First-principles data

## Ca3Al4Cd2 (space group P-62m, No. 189)
SCAN+rVV10 results
remark: doubtful
N(E) within ~0.2 eV of EF: 0.386 states/eV per atom